Within HSE06 with spin–orbit coupling, mobile electrons in dolomite-type barium titanium borate is found to have a thermoelectric power at 300 K and a carrier density of 1e+18 cm⁻³ of -656 μV K⁻¹, a thermoelectric power at 300 K and a carrier density of 1e+19 cm⁻³ of -457 μV K⁻¹, a thermoelectric power at 300 K and a carrier density of 1e+20 cm⁻³ of -259 μV K⁻¹ and a thermoelectric power at 300 K and a carrier density of 1e+21 cm⁻³ of -74 μV K⁻¹. Within r2SCAN+U+rVV10, trigonal FeIrBr$_6$ in P$\bar{3}$1c (600 K) is found to have a median group velocity v$_g$ of the heat carriers in the most thermally resistive direction of 1.0 km/s and a median lifetime of heat-carrying phonons along the direction of lowest thermal conductivity of 13 ps. Within HSE06 with spin–orbit coupling, stannite Cu$_2$BeSnS$_4$ is found to have an intrinsic Seebeck coefficient at 600 K of -429 μV K⁻¹ and an intrinsic Seebeck coefficient at 900 K of -279 μV K⁻¹. orthorhombic Sr$_3$AlSb$_3$ in Cmce was studied in r2SCAN with spin–orbit coupling (remark: The undoped crystal's own electrons and holes change the coefficient by 10 μV/K or more up to 10¹⁹ per cm³ at 900 K, and the second set's often at heavier doping and lower temperature too. Those values hang on the gap, and on giving electrons and holes the same relaxation time. r2SCAN usually makes a gap too narrow. HSE06 gives these bands a gap of 0.83 eV), where its Seebeck coefficient S (undoped, DOS scattering, 300 K) equals -480 μV K⁻¹, its Seebeck coefficient S (undoped, DOS scattering, 600 K) equals -267 μV K⁻¹ and its Seebeck coefficient S (undoped, DOS scattering, 900 K) equals -165 μV K⁻¹.